First-principles data

ReNb$_{3}$S$_{4}$Se$_{4}$ [P3m1, no. 156], -2% biaxial strain in the (0001) plane / rev-vdW-DF2 / average DOS within approximately ±0.4 eV of the Fermi level 0.689 states/eV per atom
RuLuB [P$\bar{6}$2m, no. 189] / GGA-PBE / average DOS within approximately ±0.2 eV of the Fermi level 0.736 states/eV per atom